{"formula": "(11-22)-oriented intermetallic Ba2Pd9Hg surface", "sg": "P-6m2", "xc": "r²SCAN+rVV10", "work function [eV]": 3.98}
{"formula": "intermetallic Y2AgGa", "sg": "Fm-3m", "xc": "DFT-r2SCAN", "density [g/cm³]": 6.29, "energy above competing phases [meV/atom]": 22, "cohesive energy [eV/atom]": 4.01, "states at Fermi level [per eV per atom]": 0.57}
{"formula": "Ta5Zn", "sg": "P21/m", "xc": "DFT-r2SCAN", "bulk modulus [GPa]": 184}
{"formula": "disodium tungstate", "sg": "P-1", "xc": "DFT-r2SCAN", "formation energy [eV/atom]": -2.31, "expt.": "Na2WO4 (cubic, Fd-3m): formation enthalpy -1541.8 kJ/mol, or -2.2828 eV/atom (298 K)"}